r2SCAN+D3(BJ) gives trigonal tin germanide SnGe3 (P3m1, trigonal) a density of states N(E) averaged over approximately E_F ± 0.2 eV of 0.045 states/eV per atom.
r2SCAN predicts that monoclinic ZrHf2Se4Te2 (C2/m, monoclinic) has a density of states N(E) averaged over approximately E_F ± 0.2 eV of 0.091 states/eV per atom.
PBE gives TaWCo6 (P-6m2) (+2% biaxial strain in the (10-10) plane, other dimensions held) (remark: doubtful) a density of states N(E) averaged over approximately E_F ± 0.2 eV of 0.762 states/eV per atom, a spin polarization near the Fermi level of -12.35 % and an energy relative to the unstrained structure of 15.46 meV atom⁻¹.
LDA gives rhombohedral Ni-Pd compound NiPd (R-3m, rhombohedral) a density of states N(E) averaged over approximately E_F ± 0.2 eV of 1.637 states/eV per atom, an average Fermi velocity of 2.905 10⁵ m/s, a spin polarization near the Fermi level of -70.79 % and a largest single-site spin moment (m_max) of 0.759 μ_B.
vdW-DF-cx gives Ti3Cr3S (Cm) (+2.4% biaxial strain in the (010) plane) a density of states N(E) averaged over approximately E_F ± 0.2 eV of 0.741 states/eV per atom.
PBE predicts that monoclinic lithium vanadium gallium oxide Li2VGaO4 (P2/m, monoclinic) has a density of states N(E) averaged over approximately E_F ± 0.2 eV of 0.328 states/eV per atom, a spin polarization near the Fermi level of 100 % and a largest single-site spin moment (m_max) of 1.800 μ_B.
PBEsol predicts that CrMnB8 (C2/m) (+1% biaxial strain in the (001) plane) has a density of states N(E) averaged over approximately E_F ± 0.2 eV of 0.184 states/eV per atom, a spin polarization near the Fermi level of 31.08 %, a largest single-site spin moment (m_max) of 0.553 μ_B, an energy relative to the unstrained structure of 2.460 meV atom⁻¹ and a direction-averaged in-plane stress σ_ip (positive for tension) of 5.851 GPa.
AM05 predicts that Fe2Co3Ag3 (P4mm) (+2.4% uniaxial strain along [100]) has a density of states N(E) averaged over approximately E_F ± 0.2 eV of 0.807 states/eV per atom and a largest single-site spin moment (m_max) of 2.951 μ_B.